Calculated properties

| Formula | Symmetry | Method | Result |
|---|---|---|---|
| Zr₂Pt₉Zn | P4/mmm, tetragonal | DFT-r2SCAN | ρλ along the worst axis 21.1 ×10⁻¹⁶ Ω m² |
| Au2Bi3 | P21/m | r2SCAN+rVV10 | ρλ along the worst axis 26.1 ×10⁻¹⁶ Ω m² |
| Ce₂Zn₅Pb | Cmcm, orthorhombic | DFT-r2SCAN | ρλ along the worst axis 76.4 ×10⁻¹⁶ Ω m²; transport spin polarization -22 % |
| Sc2Ru3Sn | Cmmm | DFT-r2SCAN | ρλ along the worst axis 14.0 ×10⁻¹⁶ Ω m² |
| BaCu₃Ga | Imma, orthorhombic | DFT-r2SCAN | ρλ along the worst axis 24.9 ×10⁻¹⁶ Ω m² |
| Sr₂Fe₂Si₂C | C2/m, monoclinic | DFT-r2SCAN | ρλ along the worst axis 62.1 ×10⁻¹⁶ Ω m² |
| Y₆IrCu₂ | Immm, orthorhombic | DFT-r2SCAN | ρλ along the worst axis 45.5 ×10⁻¹⁶ Ω m² |
| Y₆MgNi₂ | Immm, orthorhombic | DFT-r2SCAN | ρλ along the worst axis 34.1 ×10⁻¹⁶ Ω m² |
| Y₃C₅ | P4/mmm, tetragonal | DFT-r2SCAN | ρλ along the worst axis 92.7 ×10⁻¹⁶ Ω m² |
| MnCu₃Au₄ | Pmma, orthorhombic | DFT-r2SCAN | ρλ along the worst axis 13.3 ×10⁻¹⁶ Ω m²; transport spin polarization 49 % |
| AuSnTe | Pca2₁, orthorhombic | r2SCAN+rVV10 | ρλ along the worst axis 24.1 ×10⁻¹⁶ Ω m² |
| LaFeIrGe₂ | I-4m2, tetragonal | DFT-r2SCAN | ρλ along the worst axis 46.2 ×10⁻¹⁶ Ω m² |
| Y₂Sc₂Sn₂C | I4/mmm, tetragonal | DFT-r2SCAN | ρλ along the worst axis 444 ×10⁻¹⁶ Ω m² |
| TaNb₂W₂ | Cmcm, orthorhombic | DFT-r2SCAN | ρλ along the worst axis 8.89 ×10⁻¹⁶ Ω m² |
| TaMnPd₁₄ | P4/mmm, tetragonal | DFT-r2SCAN | ρλ along the worst axis 14.1 ×10⁻¹⁶ Ω m²; transport spin polarization 6 % |
| Sr3InTi2O9 | P-3m1 | DFT-r2SCAN | ρλ along the worst axis 53.9 ×10⁻¹⁶ Ω m²; transport spin polarization -99 % |
| Bi₃As | Pmm2, orthorhombic | r2SCAN+rVV10 | ρλ along the worst axis 305 ×10⁻¹⁶ Ω m² |
| Tl₂ScPaSe₄ | P2/m, monoclinic | r2SCAN+rVV10 | ρλ along the worst axis 103 ×10⁻¹⁶ Ω m²; transport spin polarization 76 % |
| LaNiAuSi₂ | I-4m2, tetragonal | DFT-r2SCAN | ρλ along the worst axis 15.7 ×10⁻¹⁶ Ω m² |
| La₂Au₃InGe₄ | P-4m2, tetragonal | DFT-r2SCAN | ρλ along the worst axis 54.6 ×10⁻¹⁶ Ω m² |
| ordered BaGa₁.₅Al₂.₅ | Ibam, orthorhombic | DFT-r2SCAN | ρλ along the worst axis 76.7 ×10⁻¹⁶ Ω m² |
| Na₃Cr₂ZrS₆ | C2/m, monoclinic | DFT-r2SCAN | ρλ along the worst axis 222 ×10⁻¹⁶ Ω m² |
| CrNi₃Ir | P2₁/m, monoclinic | DFT-r2SCAN | ρλ along the worst axis 24.1 ×10⁻¹⁶ Ω m² |
| WCr₃ | P4/mmm, tetragonal | DFT-r2SCAN | ρλ along the worst axis 21.7 ×10⁻¹⁶ Ω m²; transport spin polarization 9 % |